At the r2SCAN meta-GGA level, an As substitutional on C (site 1 of 4) in SnSi5C4Ge2 (Pmm2, no. 25) (1 out of 16) shows a lattice constant a of 3.461 Å, a lattice constant b of 3.455 Å, a lattice constant c of 14.78 Å, a mean distance from the doped site to its 4 nearest neighbours of 2.344 Å and a change in volume per atom of 3.025 %.
According to r2SCAN meta-GGA, Ge substituting for Ti in TiSi2 (P3212) (1 in 9) has a lattice constant a of 4.716 Å, a lattice constant c of 6.604 Å, a mean distance from the doped site to its 10 nearest neighbours of 2.790 Å and a change in volume per atom of 1.298 %.
At the HSE06 hybrid DFT level, Ge5Si (P-62m, no. 189) shows a lattice constant a of 6.880 Å, a lattice constant c of 6.554 Å, a density of 4.836 g/cm³, a mean distance to the nearest neighbour of 2.415 Å and a shortest distance between two atoms other than H of 2.374 Å.
At the HSE06 hybrid DFT level, a Se substitutional on S (site 3 of 4) in Ca2GeS4 (P21, no. 4) (1 out of 16) shows a lattice constant a of 6.569 Å, a lattice constant b of 6.776 Å, a lattice constant c of 7.717 Å, a mean distance from the doped site to its nearest neighbour of 2.321 Å and a change in volume per atom of 0.801 %.
According to r2SCAN meta-GGA, BeGeSb2 (I-42d, no. 122) has a lattice constant a of 5.869 Å, a lattice constant c of 11.79 Å, a density of 5.319 g/cm³, a mean distance to the nearest neighbour of 2.499 Å and a shortest distance between two atoms of 2.449 Å.
At the DFT (PBEsol) level, a Mn substitutional on Fe in PdPtFe4 (F-43m, no. 216) (1 out of 16) shows a lattice constant a of 6.654 Å, a mean distance from the doped site to its 6 nearest neighbours of 2.344 Å and a change in volume per atom of 0.000 %.
At the r2SCAN meta-GGA level, a Zn substitutional on Cu (next to 8 Cu and 4 Rh) in Cu5Rh2 (P-1, no. 2) (1 out of 20) shows a lattice constant a of 4.449 Å, a lattice constant b of 6.159 Å, a lattice constant c of 6.766 Å, a mean distance from the doped site to its 12 nearest neighbours of 2.598 Å and a change in volume per atom of 0.440 %.
At the r2SCAN meta-GGA level, SnPbSSe (P2/m, no. 10) shows a lattice constant a of 7.348 Å, a lattice constant b of 4.241 Å and a lattice constant c of 7.349 Å.
At the r²SCAN+D3(BJ) level, BiPt2Se3 (R-3m, no. 166) shows a lattice constant a of 7.453 Å and a lattice constant c of 17.09 Å.
According to r2SCAN meta-GGA, a Hf substitutional on Nb (site 2 of 2) in Nb3Ta5C8 (R-3m, no. 166) (16.7% Hf-doped) has a lattice constant a of 3.167 Å, a lattice constant c of 62.07 Å, a mean distance from the doped site to its 6 nearest neighbours of 2.287 Å and a change in volume per atom of 0.589 %.
According to r2SCAN meta-GGA, SnPbSr2O6 (P21/c, no. 14) has a lattice constant a of 5.800 Å, a lattice constant b of 5.871 Å and a lattice constant c of 10.06 Å.
At the DFT (PBEsol) level, Fe2Co3NiPd2 (P-1) shows a lattice constant a of 2.575 Å, a lattice constant b of 4.422 Å, a lattice constant c of 8.428 Å, a density of 9.828 g/cm³, a mean distance to the nearest neighbour of 2.515 Å and a mean distance from Ni to its 12 nearest neighbours of 2.554 Å.